First-principles data

GeCl4/Ge(100) adsorption system, bare p(2×2) substrate with buckled dimers, molecularly adsorbed at 0.78 per nm²; r2SCAN+rVV10 (remark: at best metastable, as a reacted form is lower in r2SCAN+rVV10); nearest nonbonded approach of adsorbate Cl to surface Ge: 3.12 Å; largest change in Ge-Cl bond length on adsorption: 0.023 Å